Formula	Symmetry	System	Method	Remark	Surface energy [J/m2]
La₃CuTiS₇	P6₃, no. 173	(101̄0) facet	r2SCAN	-	0.60
AuPbSn	P6₃mc, no. 186	(101̄2) facet	r²SCAN+rVV10	perhaps lowered by a distortion	0.63
antiperovskite Y₃SnC	-	(110) facet	r²SCAN+rVV10	-	1.49
Ir5Ga	P63/mcm	(10-10) surface	r2SCAN	-	2.36
B2 ZrPd	Pm3̄m, no. 221	(111) facet	r²SCAN+rVV10	-	1.87
Nb₅Ga₄	P6₃/mcm, no. 193	(112̄0) facet	r2SCAN	-	2.28
IrPtSnP	I4mm, no. 107	(001) facet, alt. termination	r2SCAN	-	0.23
PdSbTe	P2₁3, no. 198	(100) facet	r2SCAN	-	0.43
Na₂CoIrS₄	P3̄m1, no. 164	(0001) facet, without spin polarization	r²SCAN+rVV10	may be polar	1.30
YGeCl₅	C2/m, no. 12	(010) facet	r²SCAN+D4	perhaps lowered by a distortion	0.13
β-WP₂	-	(021) facet	r²SCAN+rVV10	-	1.92
Th₂N₂S	P3̄m1, no. 164	(011̄1) facet	r²SCAN+rVV10	-	1.09
tetragonal Ruddlesden-Popper Sr3Hf2O7	I4/mmm	(110) surface	r2SCAN	-	1.16
TiIr	Cmcm, no. 63	(001) facet	PBE	-	2.20
Hf2N2Te	Immm	(001) surface	r²SCAN+rVV10	-	0.76
Sc₂AlF₉	P3̄m1, no. 164	(101̄2) facet	r2SCAN	-	0.89
B2 LiMg	Pm-3m	(210) surface	r²SCAN+rVV10	-	0.81
CuFeS₂	I4̄2d, no. 122	(112) facet	r²SCAN+rVV10	may be polar	0.88
Y₂RuPd	Fm3̄m, no. 225	(111) facet	PBE	-	1.32
BaThAu₄	P6/mmm, no. 191	(101̄2) facet	r²SCAN+rVV10	-	0.99
Ba₃Ir₄Sn₄	I4̄3m, no. 217	(321) facet	r²SCAN+rVV10	-	1.14
LiPt₂	Fd3̄m, no. 227	(311) facet	PBE	-	1.28
LaAu	Pnma, no. 62	(110) facet	PBE	-	0.83
KAcTe2	Fm-3m	(110) surface	r²SCAN+rVV10	-	0.45
BaLaRh₂Si₂	Pmma, no. 51	(011) facet	r²SCAN+rVV10	-	0.11
TiSiSe	P4/nmm, no. 129	(001) facet	r²SCAN+rVV10	-	0.32
ThAs₂	Pnma, no. 62	(001) facet	r²SCAN+rVV10	-	1.36
CsYRu₄As₄	P4/mmm, no. 123	(001) facet, alt. termination	PBE	-	0.42
Ba₄RhPdAg₂	Pm, no. 6	(102̄) facet	r2SCAN	-	0.45
CsNb₂S₄	Pmm2, no. 25	(010) facet, alt. termination	r2SCAN	-	0.62
KLaBe₄N₄	P4/nbm, no. 125	(001) facet	r²SCAN+rVV10	-	0.60
LaRu3B2	P6/mmm	(11-21) surface	PBE	-	1.83